GGA-PBEsol run on Rb2TeBr5Cl (I4, No. 79) finished: hole mass (harmonic mean over directions) = 1.346 m_e, highest zone-centre vibration of the computed cell = 242.4 cm⁻¹, energy of mixing from Rb2TeBr6 and Rb2TeCl6 in the I4/m structure = 3.041 meV/atom
HSE06 run on Mg2ScNbO6 (R3, No. 146) finished: calculated smallest direct gap = 5.542 eV
PET-OMAD-S (machine-learned potential) run on BaBi (C2/m, No. 12) finished: bulk modulus = 26 GPa
r²SCAN run on LaPtAl3 (I4mm, No. 107) finished: formation energy = -0.93 eV per atom
PET-OMat-S (machine-learned potential) run on Sr5CaAg4In2 (C2/m, No. 12) finished: formation energy = -0.34 eV per atom
PBEsol+SOC run on Fe3Pt3Sb2As (P-6, No. 174) finished: density of states within about 0.2 eV of the Fermi level = 0.846 states/eV per atom, largest spin moment on one atom = 2.712 μB, largest orbital moment on one atom, in size = 0.063 μB
AFQMC run on LiZnNO4 (I-4, No. 82) finished: cohesive energy = 3.652 eV/atom
MACE-MPA-0 (machine-learned potential) run on C54 RuAl2, biaxial ε∥ = -0.5%, (100) plane (remark: without LO-TO splitting) finished: highest zone-center phonon frequency = 384 cm⁻¹
evGW0@PBEsol run on In2O3 (R-3), +1.5% shear strain between [11-20] and [1-100] finished: calculated smallest direct gap = 2.487 eV [measured: unstrained In2O3 (cubic, Ia-3): band gap = 2.8 eV]
GGA-PBEsol run on antifluorite Li2O finished: lattice constant a = 4.581 Å, density = 2.064 g/cm³, mean distance to the nearest neighbour = 1.984 Å, mean distance from Li to its 4 nearest neighbours = 1.984 Å [measured: a = 4.62 Å (fluorite, X-ray diffraction), density = 2.013 g/cm³ (CaF2 type)]
r²SCAN+D3(BJ) run on Ge7Si (Cm, No. 8), +6.75% [100]/[010] shear strain finished: energy relative to the unstrained cell = 15.17 meV/atom, shear stress = 3.226 GPa
r²SCAN+D3(BJ)-ATM run on CsClF6 (R-3, No. 148), biaxial ε∥ = -0.8%, (0001) plane finished: volume = 16.7 Å³ per atom
optB88-vdW run on LaPd4Cu (Cmmm, No. 65) finished: density of states within about 0.2 eV of the Fermi level = 0.436 states/eV per atom
SOGGA run on Ca6Mg2N (Fm-3m, No. 225) finished: formation energy = -0.32 eV per atom
PET-OMat-S (machine-learned potential) run on Ca5Mg (P4/mmm) finished: bulk modulus = 18 GPa
GGA-PBEsol run on Cd6SeTe5 (P3m1) (remark: without LO-TO splitting) finished: highest zone-center phonon frequency = 183 cm⁻¹
GW (G₀W₀@r²SCAN) run on chalcopyrite LiInS2 (I-42d, No. 122) finished: calculated band gap = 3.80 eV [measured: LiInS2 (orthorhombic, Pna21): band gap = 3.57 eV]
LDA+SOC run on LaPdZnGe2 (I-4m2, No. 119), biaxial ε∥ = +1%, (110) plane finished: density of states within about 0.2 eV of the Fermi level = 0.263 states/eV per atom
GGA-PBEsol run on Ni4InAl3 (P4/mmm, No. 123) finished: volume = 12.5 Å³ per atom
HISS run on L11 PdPt (R-3m) finished: calculated band gap = 0.00 eV
SOGGA run on In2Ga3P4Sb (R3m) finished: elastic constant C44 = 32.69 GPa, Poisson's ratio (Hill average) = 0.283, Vickers hardness (empirical estimate) = 5.335 GPa, longitudinal speed of sound in a polycrystal = 4.923 km/s, transverse speed of sound in a polycrystal = 2.708 km/s, elastic Debye temperature = 313.3 K
r²SCAN run on PdSn2 (Fm-3m, No. 225), +3% uniaxial deformation along [001] finished: density of states within about 0.2 eV of the Fermi level = 0.364 states/eV per atom, mean Fermi velocity = 10.03 10⁵ m/s, uniaxial stress, positive in tension = 1.763 GPa
GGA-PBEsol run on In2Ti2O7 (C2/m, No. 12) finished: formation energy = -2.42 eV per atom
LDA run on Sc2TiMgN (P4/mmm, No. 123) finished: calculated band gap = 0.00 eV